GGA-PBEsol gives TaTi2S5Se (space group #156) a density of electronic states g(E) within roughly 0.2 eV on either side of the Fermi level of 0.550 states/eV per atom.